First-principles data

formula  case  theory  remark  result
interstitial F at the NiAl(110)/Ta-terminated WC-type TaN(0001) interface  areal solute density 1/1.51 nm⁻², commensurate 13:20 surface cells, θ = 16.1°, ε(TaN) = 1.5%, -0.6%  DFT (r2SCAN)  not checked against measurements; an idealized interface, with no sites tried inside the TaN; the host has moments that may be an artifact; the conductor would break within itself first  interstitial-solute segregation energy to the TaN fracture surface from bulk NiAl (negative for favorable segregation) -5.32 eV
interstitial B segregated to the NiAl(110)/3C-SiC(111) interface with Si termination of the SiC  areal solute density 1/1.16 nm⁻², commensurate 10:14 surface cells, θ = 10.9°, ε(SiC) = 1.4%, -0.6%  DFT (r2SCAN)  not checked against measurements; an idealized interface, with no sites tried inside the SiC; a lower, rearranged form isn't counted  ΔEFS of an interstitial solute, bulk NiAl site to NiAl fracture surface (negative if bound) -2.37 eV
interstitial H at the metastable form of the coincidence interface of NiAl(110) with N-terminated wurtzite AlN(000-1)  one solute atom per 0.93 nm², matched at 8:11 surface cells, rotated by 12.4°, AlN strained by 3.7% and -2.7%  DFT (r2SCAN)  not checked against measurements; an idealized interface, with no sites tried inside the AlN; the clean interface may be only metastable; the conductor would break within itself first; the fracture surfaces are metastable  ΔEFS of an interstitial solute, bulk NiAl site to NiAl fracture surface (negative if bound) -1.50 eV
interstitial N at the coincidence interface of NiAl(110) with two sheets of graphene  one solute atom per 1.04 nm², matched at 9:20 surface cells, rotated by 30°, graphene strained by 0.8% and -1.2%  r2SCAN+rVV10  not checked against measurements; an idealized interface, with no sites tried inside the graphene  free-surface segregation energy from an interstitial site in bulk NiAl (negative if bound) (solute on the graphene fracture surface) 2.97 eV
interstitial F at the NiAl(110)/Ru(0001) coincidence interface  1 solute per 0.93 nm², 8:15 surface unit cell match, twist angle 30°, Ru strain -0.2% and -2.2%  DFT (r2SCAN)  not checked against measurements; an idealized interface, with no sites tried inside the Ru; the conductor would break within itself first  free-surface segregation energy from an interstitial site in bulk NiAl (negative if bound) (solute on the Ru fracture surface) -3.25 eV
interstitial B at the coincidence interface of NiAl(110) with O-terminated α-quartz SiO2(0001)  one solute atom per 1.74 nm², matched at 15:8 surface cells, rotated by 30°, SiO2 strained by 2.9% and 0.8%  DFT (r2SCAN)  not checked against measurements; an idealized interface, with no sites tried inside the SiO2; the partner has distorted; the fracture surfaces are metastable; the conductor would break within itself first; the bare oxygen-rich face may have a lower form  ΔEFS of an interstitial solute, bulk NiAl site to NiAl fracture surface (negative if bound) -3.05 eV